Calculated properties

Sc on Ga's site next to interstitial N in wurtzite GaN in P63mc (charge +2, spin 1/2, about Cs symmetry, nucleus: Ga with 4 N at 1.89 to 2.04 Å, 2.04 Å from the atom with the most spin, mean of 2 alike) was studied in PBEsol on HSE06 geometries (remark: the isotropic part lacks core polarization), where its Fermi contact term for ⁶⁹Ga equals 64.9 MHz and its dipolar hyperfine coupling T(⁶⁹Ga) (A∥ = A_iso + 2T) equals 21.5 MHz.
The lithium-zinc pair (Liᵢ–Zn_Ga) in β-gallium oxide (charge +1, spin 1/2, on the Ga site with 4 O at a mean 1.84 Å, about C1 symmetry, nucleus: Ga with 4 O at 1.82 to 1.88 Å, 3.12 Å from the atom with the most spin) was studied in PBEsol on HSE06 geometries (remark: the isotropic part lacks core polarization), where its Fermi contact term for ⁶⁹Ga equals -31.9 MHz and its dipolar hyperfine coupling T(⁶⁹Ga) (A∥ = A_iso + 2T) equals 0.88 MHz.
Within PBEsol on HSE06 geometries, Si on Ga's site next to a vacancy of As in zinc-blende GaAs in F-43m (charge +1, spin 1/2, about Cs symmetry, nucleus: Ga with 3 As at 2.49 to 2.59 Å, 3.73 Å from the atom with the most spin, mean of 2 alike) (remark: this charge is never the stable one; the isotropic part lacks core polarization) is found to have a Fermi contact term for ⁶⁹Ga of 240 MHz and a dipolar hyperfine coupling T(⁶⁹Ga) (A∥ = A_iso + 2T) of 7.33 MHz.